Calculated properties

* *NH₃ + *Cl → *NH₂ + *HCl on the mixed Al/Ni-terminated NiAl(110) surface: rev-vdW-DF2 (remark: not checked against measurements) reaction energy at infinite separation of the adsorbed species 1.24 eV
* Si(111):H (1 H per top Si), etch step (*Si)SiHCl2 → *SiH + SiCl2(g) (SiCl2 leaving), in-plane cell area of 1.15 nm²: HSE06-D3(BJ)//r2SCAN+rVV10 with a ωB97M-V cluster correction (remark: not checked against measurements) reaction energy (to the adsorbed products, before desorption) 1.45 eV
* reaction H2* → 2 H* on Si-terminated CoSi2(111) precovered with 13.5 Si per nm², A = 1.12 nm²: RPBE//rev-vdW-DF2 (remark: not checked against measurements) reaction energy at infinite separation of the adsorbed species -0.66 eV
* SiH(CH₃)₂* → Si(CH₃)₂* + H* on Ni(111): optB88-vdW//rev-vdW-DF2 (remark: not checked against measurements) reaction energy at infinite separation of the adsorbed species -0.22 eV
* a-SiO₂ (4.1 OH/nm²), reaction [C2H3O2]* + WF6 → F* + [C2H3O2]WF5 at a full inhibitor layer of acetic acid (bound by AcOH + OH* → C2H3O2* + H2O; 3.4 per nm²), less one molecule per cell,, supercell area of 1.45 nm²: optB88-vdW//r2SCAN+rVV10 (remark: not checked against measurements; one patch of a glass that a learned potential made; the slab has a lower form) energy change of reaction from isolated reactants to adsorbed products -0.99 eV, overall reaction energy, separated reactants to separated products 0.16 eV
* reaction Ru(Cp)* + H* → Ru* + CpH* on Ru/Si-terminated CsCl-type RuSi(110): r2SCAN+rVV10//rev-vdW-DF2 (remark: this method puts whole depositions too far uphill) reaction energy at infinite separation of the adsorbed species 1.29 eV
* Mo(CH₂CHCH₂)* → Mo(CH₂CHCH)* + H* on Mo(110): RPBE//rev-vdW-DF2 (remark: this method puts whole depositions too far uphill) reaction energy at infinite separation of the adsorbed species -0.24 eV
* amorphous HfO2 with 6.7 OH per nm², reaction O-H* + HfCp2Me2 → O-Hf(C5H5)Me2* + CpH (HfCp2Me2 = bis(cyclopentadienyl)dimethylhafnium) at a full inhibitor layer of butanethiol (bound by BuSH + OH* → C4H9S* + H2O; 3.3 per nm²), 1.19 nm² cell: r2SCAN+rVV10 (remark: not checked against measurements; a surface atom is drawn up, over an unknown barrier; one patch of a glass that a learned potential made) energy change of reaction from isolated reactants to adsorbed products 1.27 eV
* model native oxide of Mo: a-MoO₃, 4.1 OH nm⁻², reaction Ru(tmm)(CO)3 → C7H5O3Ru* + H* (by C-H scission; Ru(tmm)(CO)3 = tricarbonyl(trimethylenemethane)ruthenium), supercell area of 1.46 nm²: rev-vdW-DF2//r2SCAN+rVV10 (remark: not checked against measurements; one patch of a glass that a learned potential made) energy change of reaction from isolated reactants to adsorbed products -0.83 eV
* the reaction CH3CH2CH2C* → CH3CH2CHC* + H* on Al-terminated RuAl(100): rev-vdW-DF2 (remark: not checked against measurements) reaction energy at infinite separation of the adsorbed species 0.09 eV
* loss of one Cl atom from adsorbed Ti(CH₃)Cl₂ to the surface, forming Ti(CH₃)Cl* and Cl*, on Si-terminated TiSi₂ (C54) (111): rev-vdW-DF2 (remark: this method puts whole depositions too far uphill; a pose that displaces a surface atom is lower) reaction energy at infinite separation of the adsorbed species 0.08 eV
* the reaction Rh(acac)(cod)* + O* → Rh(cyclo[CCH2CH2CHCHCH2CH2CH])(acac)* + OH* on Rh(211), acac: acetylacetonate, cod: 1,5-cyclooctadiene: RPBE//rev-vdW-DF2 (remark: this method puts whole depositions too far uphill) reaction energy at infinite separation of the adsorbed species -0.69 eV